Calculated properties

compound	space group	system	measured	functional	remark	result
Ni3Pt4	I4/mmm	-	-	r2SCAN	-	shear modulus 101 GPa; Young's modulus 266 GPa
rock-salt YS	-	-	density 4.92 g/cm³ (cubic)	r2SCAN+rVV10	-	density 4.81 g/cm³; cohesive energy 6.02 eV/atom; states at Fermi level 0.442 per eV per atom
YCuGe	P63/mmc	(11-24) surface	-	r2SCAN	-	surface energy 1.38 J/m²
MnRhGe	Pnma	-	-	r2SCAN	-	density 8.57 g/cm³; energy above competing phases 23 meV/atom; cohesive energy 4.69 eV/atom; states at Fermi level 0.26 per eV per atom
Nb3N2	R-3c	-	-	r2SCAN	-	volume 12.4 Å³ per atom
CdIn4Sb4S	Cm	(010) surface	-	r2SCAN+rVV10	-	surface energy 0.54 J/m²
Pt5Te4	P21/c	interstitial P	-	r2SCAN	with the framework broken	binding energy of one added P atom -0.88 eV
MgCd3Te4	P-43m	As on Te's site	-	the study of a defect (r2SCAN+rVV10, against HSE06's band edges, with one trapped carrier's self-interaction removed)	-	defect's formation energy in mid-gap, under the growth that favours it 0.48 eV
Ca2CoNi2As3	Immm	-	-	r2SCAN	-	volume 17.2 Å³ per atom
Ti5N2	C2/c	(11-1) surface	-	PBEsol	-	work function 3.38 eV
Mn2Fe21B6	Fm-3m	(111) surface	-	r2SCAN	on (111), next to Fe	barrier to splitting adsorbed H2 in r2SCAN 0.04 eV; transition-state energy for splitting H2 in r2SCAN -0.29 eV
full-Heusler Co2FeGe	-	(110) surface	-	RPBE	-	adsorption energy of O by RPBE 0.03 eV; adsorption energy of C by RPBE 1.77 eV; adsorption energy of C less that of O by RPBE 1.735 eV
YTe3	Cmcm	(010) surface	-	r2SCAN+D4	-	work function 4.95 eV
Zr5RuSb3	P63/mcm	-	-	r2SCAN, harmonic	-	lowest optical phonon at Γ (negative if imaginary) by r2SCAN -38 cm⁻¹; highest phonon at Γ without the LO shift by r2SCAN 251 cm⁻¹; lowest phonon among the waves that double the cell (negative if imaginary) by r2SCAN -61 cm⁻¹; most imaginary phonon (negative, or 0 if there is none) by r2SCAN -61 cm⁻¹; top of the phonon spectrum by r2SCAN 252 cm⁻¹
Y16Mo15PoO48	P-1	-	-	r2SCAN+U	-	net moment 0.05 μB per atom
NbV2C2	R-3m	interstitial He	-	r2SCAN	-	binding energy of one added He atom -3.42 eV; volume that one added He atom takes up 5.4 Å³; change of the cell's net moment with one He atom added 0.00 μB
Y12Ni6Cd	Im-3	(110) surface	-	RPBE	-	adsorption energy of whole H2O in RPBE -0.68 eV
Hf3BN2	Immm	(105) surface	-	r2SCAN	-	surface energy 1.95 J/m²
ilmenite MgTiO3	-	Rh_Ti	-	r2SCAN, against HSE06's band edges	-	defect's donor level, below the conduction-band bottom 3.38 eV; defect's acceptor level, above the valence-band top 2.50 eV; defect's deepest level, from the nearer band edge 2.50 eV
LaBi3Te6	R3m	(0001) surface	-	r2SCAN	-	surface energy 0.05 J/m²
MoCoP	Pnma	-	-	r2SCAN	-	bulk modulus 265 GPa
RbBiO2	C2/c	(010) surface	-	r2SCAN+rVV10	-	surface energy 0.29 J/m²
Ru15GeB24	P3m1	-	-	r2SCAN	-	bulk modulus 299 GPa
Ti5Ga3	P63/mcm	-	-	r2SCAN	-	bulk modulus 126 GPa
Ge2Se	Cmcm	-	-	r2SCAN+D4	-	density 5.00 g/cm³; energy above competing phases 40 meV/atom; states at Fermi level 0.02 per eV per atom
L12 AgAu3	Pm-3m	-	-	r2SCAN+rVV10	-	density 16.95 g/cm³; energy above competing phases -11 meV/atom; cohesive energy 3.71 eV/atom; states at Fermi level 0.26 per eV per atom
Mg3Ni4Si4N3	I4/mmm	-	-	r2SCAN, harmonic	-	lowest optical phonon at Γ (negative if imaginary) by r2SCAN 72 cm⁻¹; highest phonon at Γ without the LO shift by r2SCAN 1011 cm⁻¹; lowest phonon among the waves that double the cell (negative if imaginary) by r2SCAN -87 cm⁻¹; most imaginary phonon (negative, or 0 if there is none) by r2SCAN -87 cm⁻¹; top of the phonon spectrum by r2SCAN 1012 cm⁻¹
Sr2NiNbO6	I4/m	-	-	r2SCAN	-	density 5.86 g/cm³; energy above competing phases 4 meV/atom; cohesive energy 5.84 eV/atom; states at Fermi level 0.10 per eV per atom
Y2SiTe	I41/amd	(100) surface	-	RPBE	-	adsorption energy of C by RPBE 1.87 eV
ReIr	P-6m2	-	-	r2SCAN	-	energy of formation -0.21 eV per atom
NiGa2O4	Imma	(211) surface	-	r2SCAN+U	may be polar	surface energy 1.67 J/m²
Ru2Ir	Cmcm	(001) surface	-	r2SCAN	-	adsorption energy of H by r2SCAN -0.70 eV; adsorption energy of S by r2SCAN -2.59 eV; adsorption energy of H less that of S by r2SCAN 1.89 eV